Calculated properties

## Bi₂Sb₂S₃Te₃, neutral sulfur-site vacancy (VS) (next to 1 Bi and 2 Sb) in a sheet, supercell size: 20 atoms
r2SCAN results
ionization energy: 4.87 eV

## (112̄0) LaSF surface (No. 187), film thickness 12.3 Å
LDA results
ionization energy: 5.38 eV

## (100) AcHO₂ surface (No. 11), film thickness 13.0 Å
TASK results
ionization energy: 4.31 eV

## SiSTe (No. 14), atomically thin sheet, 1L
HSE06+D3 results
ionization energy: 6.25 eV

## K2PbSeTe (P21/m), (010) surface, 11.3 Å film
PBEsol+D3 results
ionization energy: 4.01 eV

## (100) Ga₄GeSb₂Te surface (No. 121), film thickness 15.1 Å
r2SCAN results
ionization energy: 4.42 eV

## (112̄0) SrHfP₂ surface (No. 160), film thickness 7.6 Å
HSE06 results
ionization energy: 3.79 eV

## K₂CuO₂, (110)-oriented film, thickness ≈ 11 Å, indices referred to the ordered cell, Hg substituted for the outermost Cu
SCAN+rVV10 results
ionization energy: 3.87 eV

## (0001) MgMn₂F₆ surface (No. 148), film thickness 10.1 Å
HSE06 results
ionization energy: 7.88 eV

## (100) KLi₂SbSe₄ surface (No. 121), film thickness 3.5 Å
r2SCAN results
ionization energy: 5.98 eV

## LiSO₃F (No. 12), atomically thin sheet, 1L
LDA results
ionization energy: 8.37 eV

## (001) CuTa₂O₆ surface (No. 2), film thickness 5.9 Å
r2SCAN+D3(BJ)-ATM results
remark: not the ground state
ionization energy: 5.48 eV

## (010) IrSbS surface (No. 29), film thickness 18.1 Å
r2SCAN+rVV10 results
ionization energy: 5.03 eV

## (010) RaMg₂S₃ surface (No. 71), film thickness 5.2 Å
r2SCAN results
ionization energy: 5.50 eV

## BaSF (C2/m), (100) surface, 5.9 Å film
r2SCAN results
ionization energy: 3.53 eV

## ScTeI, atomically thin sheet
MS0 results
ionization energy: 5.48 eV

## Cu2GaAsSe4 (I-42m), (100) surface, 5.7 Å film
HSE06 results
ionization energy: 6.38 eV

## ThOHCl (No. 166), atomically thin sheet, 2-layer
TM results
ionization energy: 7.79 eV

## InSb₃STe₅ (No. 8), atomically thin sheet, 1L
r2SCAN+D3(BJ) results
remark: doubtful
ionization energy: 5.17 eV

## (010) Fr₂Tl₃I₅ surface (No. 12), film thickness 5.1 Å
PBEsol results
ionization energy: 5.04 eV

## (010) Li₂TaO₃ surface (No. 12), film thickness 4.4 Å
r2SCAN results
ionization energy: 4.83 eV

## ZrS₂I₂ (No. 2), atomically thin sheet, 2-layer
r2SCAN+D3(BJ) results
ionization energy: 6.21 eV

## (100) MgCd₂Hg₂Se₅ surface (No. 119), film thickness 8.6 Å
r2SCAN results
ionization energy: 5.78 eV

## In4GaAs2Sb3 (I-4m2), (100) surface, 4.4 Å film
r2SCAN+D3(BJ) results
ionization energy: 4.85 eV

## (110) ZnGeN₂ surface (No. 122), film thickness 8.0 Å
r2SCAN results
ionization energy: 5.97 eV

## (001) MgPb₂S₃ surface (No. 71), film thickness 12.2 Å
LDA results
ionization energy: 4.86 eV

## cotunnite (PbCl₂), (110) facet, film thickness 3.6 Å
mTASK results
ionization energy: 6.92 eV

## (001) BiInS₃ surface (No. 62), film thickness 6.5 Å
PBEsol results
ionization energy: 5.94 eV

## PtTeSe₄, neutral selenium-site vacancy (VSe) (next to 1 Pt and 2 Te) in a sheet, supercell size: 36 atoms
PBEsol results
ionization energy: 5.16 eV

## GeBi2S4 (R-3m), sheet, 2 layers
LDA results
ionization energy: 6.36 eV

## (100) EuHBr surface (No. 129), film thickness 10.1 Å
TASK results
ionization energy: 1.73 eV

## (112̄0) BeZn₃S₂Se₂ surface (No. 160), film thickness 9.5 Å
HSE03 results
ionization energy: 6.41 eV